DFT results

(101) surface of α-cristobalite SiO₂ with a single-silanol density of 4.9 nm⁻², Al atom (in CH3Al; bonded to C, and to 2 O of the surface) of the adsorbed product of the step O-AlMe2* + H → O-AlMe* + CH4 (earlier: AlMe3 monomer binds at O-H and loses Me as CH4), adsorbate coverage of 0.61 per nm² / PBEsol ΔSCF on r²SCAN+rVV10 geometries (remark: its lab check passed, but had no case like this; its calibration, in a metal, may not carry over; the product may have lower forms) / Al 2p3/2 BE (vs. E_vac of the adsorbate-free surface, one-point calibration to experiment) 79.44 eV
a-InGaZnO₄:O_i, at a site where it rests at charge 0 as a peroxide ion, with O bonded to In at 2.12 Å, In at 2.16 Å, and O bonded to In at 2.11 Å, Fermi level at the conduction band minimum, against ½O2 / HSE06 (relaxed in HSE06) (remark: a learned potential made the glass; not checked against measurements, and a related check on crystals missed; one site in one model) / energy required to form the defect in charge state 0 0.92 eV / energy required to form the defect in charge state -1 -0.06 eV / energy required to form the defect in charge state -2 -1.31 eV